First-principles data

Formula	System	Theory	Remark	Energy of the heaped or upright form less the flat-lying form [eV]
Co4 supported on trimethylsilylated α-cristobalite SiO₂(101) with OSiMe3 and OH surface densities of 2.4 and 2.4 nm⁻², respectively	adsorption only, no surface reaction	r2SCAN+rVV10	this method missed its lab check; may include a change of the surface itself; an atom lies within the surface; rests on an intact structure that is metastable against reacting with the surface; the flat form isn't level	-0.77
5-atom In nucleus on a Pt(111) substrate	adsorption only, no surface reaction	DFT-PBEsol	the same calculation in r2SCAN+rVV10 missed its lab check; a larger cell may hold a lower, longer shape; the heaped form may be barely stable, or a saddle	1.18
4-atom iron nucleus on the clean MgO(100) surface	adsorption only, no surface reaction	HSE06+D3(BJ)//r2SCAN+rVV10	the same calculation in r2SCAN+rVV10 missed its lab check; a larger cell may hold a lower, longer shape	0.46
Fe_3 supported on non-terminated Si(100) with a p(2×2) buckled-dimer structure	adsorption only, no surface reaction	rev-vdW-DF2	the same calculation in r2SCAN+rVV10 missed its lab check; may include a change of the surface itself; an atom lies within the surface; the two forms lie at unlike depths, so it's no preference of shape; rests on an intact structure that is metastable against reacting with the surface; the flat form isn't level	0.60
a 4-atom Ru cluster on monolayer MoTe2	unreacted with the surface	DFT-PBEsol	the same calculation in r2SCAN+rVV10 missed its lab check; rests on an intact structure that is metastable against reacting with the surface; the flat form isn't level	-0.49
6-atom magnesium nucleus on the clean TiN(100) surface	adsorption only, no surface reaction	DFT-PBEsol	the same calculation in r2SCAN+rVV10 missed its lab check; a larger cell may hold a lower, longer shape	0.47
Mn3 adsorbed on clean wurtzite ZnO(101̄0)	adsorption only, no surface reaction	DFT-PBEsol	the same calculation in r2SCAN+rVV10 missed its lab check; rests on an intact structure that is metastable against reacting with the surface	-0.08
a 3-atom Ti cluster on β-Si3N4(10-10) with 4.5 NH2 and 4.5 NH per nm²	unreacted with the surface	r2SCAN+rVV10	this method missed its lab check; may include a change of the surface itself; rests on an intact structure that is metastable against reacting with the surface; the flat form isn't level	0.61
Co_4 on clean α-MoO₃(010)	adsorption only, no surface reaction	r2SCAN+rVV10	this method missed its lab check; may include a change of the surface itself; an atom lies within the surface; the flat form isn't level	0.32
cluster of 3 Mg atoms on a MoSe₂ monolayer	adsorption only, no surface reaction	DFT-PBEsol	the same calculation in r2SCAN+rVV10 missed its lab check	0.56
5-atom platinum nucleus on the clean RuO₂(110) surface	adsorption only, no surface reaction	RPBE	the same calculation in r2SCAN+rVV10 missed its lab check; the slab's magnetism may be an artefact	-0.64
2-atom Re nanocluster on a single-layer 1T-PtSe₂ nanosheet	adsorption only, no surface reaction	HSE06+D3(BJ)//r2SCAN+rVV10	the same calculation in r2SCAN+rVV10 missed its lab check; rests on an intact structure that is metastable against reacting with the surface; the program warned about an electronic state	-0.50
6-atom manganese nucleus on the clean GaAs(110) surface	adsorption only, no surface reaction	DFT-PBEsol	the same calculation in r2SCAN+rVV10 missed its lab check; a larger cell may hold a lower, longer shape; rests on an intact structure that is metastable against reacting with the surface; its magnetic state differs between methods; the flat form isn't level	0.23
a 4-atom Sb cluster on bare RuAl(110)	unreacted with the surface	DFT-PBEsol	the same calculation in r2SCAN+rVV10 missed its lab check	2.51